Computed values

Compound; Space group; Theory; Cell volume per atom [Å³ per atom]
VSeF2; R-3m; r2SCAN+U+rVV10; 16
Zn3NiFe8O16; C2; r2SCAN+U; 11
SrNbWTe5; P21/m; DFT (r2SCAN); 31
MgZnBeS3; P21/c; r2SCAN+rVV10; 17